DFT results

Mg$_{4}$Au$_{5}$Al(101) surface (P4/mmm), slab thickness = 12.7 Å; LDA (remark: doubtful); electronic density of states near the Fermi level (within about 0.2 eV): 0.292 states/eV per atom